Q: What does HSE06 give for α-cesium perrhenate [No. 141]?
A: The computed smallest direct band-gap energy E_g,dir is 5.89 eV, the computed band gap with SOC is 5.89 eV and the computed minimum vertical band gap in the presence of SOC is 5.89 eV.

Q: What does HSE06 give for Tl3TbEr2Te6 [C2/m] (remark: 4f levels left out)?
A: The computed smallest direct band-gap energy E_g,dir is 1.55 eV, the computed band gap with SOC is 0.83 eV and the computed minimum vertical band gap in the presence of SOC is 1.30 eV.